MnNi2(001) slab in #71 / DFT (r2SCAN) / specific surface energy 2.30 J/m²
ordered ZnTe0.75Se0.25(110) slab in #215 / r²SCAN+rVV10 / electron affinity χ from a semilocal functional 3.89 eV / ionisation potential from a semi-local functional 5.47 eV
Na2SnGeP2 in #26 / r²SCAN+rVV10 / net magnetic moment μ 0.00 μ_B/atom
Y2HfS5 in #55 / hybrid DFT (HSE06) / computed lowest direct bandgap 1.17 eV / computed fundamental gap including spin–orbit effects 1.16 eV
cadmium(II) telluride in #181 / DFT (r2SCAN) / r2SCAN high-frequency relative permittivity 9.93 [measured: CdTe (sphalerite, F-43m): electronic permittivity 7.19]
TaSiSb in #129 / a learned potential, on slabs that it relaxed and DFT didn't / mean surface energy γ of the equilibrium morphology (slabs relaxed by ML force field, not by DFT) 1.66 J/m² / percentage area of the dominant form in the equilibrium habit, from slabs optimised with a machine-learned interatomic potential and not DFT 27 % / flatness of the Wulff polyhedron based on surface slabs relaxed only with a machine-learned force field 1.51 / equilibrium morphology elongation (slabs optimised with an ML potential, not with DFT) 1 / Wulff shape sphericity (MLIP-relaxed slabs, no DFT relaxation) 0.93
NaBi3O3SICl in #51 / r²SCAN+rVV10 / formation enthalpy -1.24 eV atom⁻¹
ZrNb2O7 in #15, H interstitial defect / the study of a defect (r²SCAN, against HSE06's band edges, with one trapped carrier's self-interaction removed) / defect formation energy E_f (EF at midgap, most favorable chemical potentials) -0.40 eV
Lu5W2N5(001) slab in #139 / DFT (r2SCAN) / specific surface energy 1.43 J/m²
Cd(SH)Cl(10-10) slab in #186, atoms: as cut / r²SCAN+rVV10 / ionisation potential from a semi-local functional 7.13 eV / electron affinity χ from a semilocal functional 4.16 eV
KBa7Bi3Se3 in #146, neutral Se vacancy defect, selenium chemical potential at its upper limit / DFT (r2SCAN) / formation energy E_f 4.95 eV
Cs6Ag3Ta2SbTe12 in #70, neutral Ag vacancy defect / r²SCAN+rVV10 / vacancy-induced Δμ_tot 0.74 μB